First-principles data

[one-shot HSE06 on r2SCAN+rVV10 orbitals and geometries] freestanding (001)-oriented Hf₀.₅Zr₀.₅O₂ thin film 6 cation layers thick, cut from the ferroelectric orthorhombic Pca2_1 phase, polar axis c, Hf and Zr in alternate planes, 1×2 cell, with 2 × (OH⁻ added on the positive face and H⁺ added on the negative face), doped with 1 Be for Hf and 1 O vacancy per 53 Å² cell, dopants in the outermost cation layer at the polarization's negative face (remark: not checked against measurements; includes a lasting rearrangement of the host): Be solution energy with wurtzite BeO as the Be source and monoclinic HfO₂ as the sink = -0.128 eV per Be
[LDA on r2SCAN+rVV10 geometries] 6-cation-layer unsupported (101) slab of anatase TiO₂ (space group I41/amd), 2×1 cell, bare, doped with 1 Be for Ti and 1 O vacancy per 39 Å² cell, dopants in the outermost cation layer (remark: not checked against measurements): solution energy (taking up wurtzite BeO and giving off rutile TiO2) = 1.407 eV per Be, doping-induced change in the vacuum level difference (dopant-side surface minus opposite surface) = 0.12 eV